DFT results

| formula | functional | remark | reaction enthalpy at 298 K [kJ/mol] |
|---|---|---|---|
| gas-phase reaction between SiHCl3 and atomic H yielding SiHCl2 and HCl by abstraction | PW6B95-D3(BJ)//ωB97X-D3(BJ) | - | 27.9 |
| vapor-phase ligand exchange between MoO2I2 and SiH3N(CH3)2 giving MoO2(N(CH3)2)I and SiH3I | PBE0-D3(BJ)//ωB97X-D3(BJ) | not checked against measurements | -23.3 |